First-principles data

We ran LAK on r2SCAN geometries on a Ga atom (bonded to 4 O; 3.67 Å from the defect) at interstitial H (charge +1; as a hydroxyl; nearest metals Ga at 2.6 Å, In at 2.6 Å, Zn at 2.6 Å, Zn at 2.9 Å and Ga at 3.2 Å) in amorphous form of InGaZnO₄ (remark: such values missed their lab check; a learned potential made the glass; includes a lasting rearrangement of the glass; the sign means little, as η is near 1) and found that its gallium-71 quadrupolar coupling C_Q is 15.7 MHz.
When CF2 adsorbed on amorphous SiO2 with 2.1 OSiMe3 and 2.1 OH per nm² (coverage 0.69 per nm², reacted: CHF2 (with H from the surface, on C)) is calculated with ωB97M-V//r2SCAN+rVV10 (remark: not checked against measurements; one small patch, and a learned potential made the glass; the surface is metastable, as it has a lower form; other products may be lower), the ΔE_ads, reactive, from the gas phase (exothermic < 0) is -2.69 eV.